Computed values

SrMg5Bi4 (P-3m1) | r²SCAN+rVV10+SOC | computed gap between the highest occupied and lowest unoccupied levels: 0.041 eV
Ag3AsS4 (Pmn21), Bi substituting for As, 12.5% Bi | PBEsol | computed gap between the highest occupied and lowest unoccupied levels: 0.000 eV
ordered Ga0.75Al0.25P0.25Sb0.75 (Amm2), selenium on the antimony site (SeSb) (next to 4 Ga), sublattice concentration 1/12 | PBEsol | computed gap between the highest occupied and lowest unoccupied levels: 0.000 eV
In2S3 (Cm), neutral In vacancy, 35-atom cell | DD-PBE0 | computed gap between the highest occupied and lowest unoccupied levels: 1.353 eV | total spin moment per cell: 1 μ_B | maximum spin magnetic moment on a single atom: 0.325 μ_B